compound; case; method; remark; isotropic ¹¹⁵In hyperfine coupling [MHz]; principal ¹¹⁵In hyperfine value (smallest in size) [MHz]; principal ¹¹⁵In hyperfine value (middle in size) [MHz]; principal ¹¹⁵In hyperfine value (largest in size) [MHz]
amorphous InGaZnO4 with a low mass density of 5.24 g cm⁻³; "In atom (neighbours O at 2.13, 2.18, 2.18, 2.23, 2.25 and 2.31 Å; nearest metal Zn at 3.17 Å; 3.55 Å from the defect) at interstitial H (charge 0; as H on metal; nearest metals Zn at 1.8 Å, In at 2.4 Å, Zn at 2.6 Å, In at 2.7 Å and Zn at 2.8 Å)"; LAK on r2SCAN geometries; "a learned potential made the glass; the structure isn't a minimum in HSE06; the isotropic part lacks core polarization; this form is never the stable one in HSE06"; -42.1; -41.0; -41.7; -43.4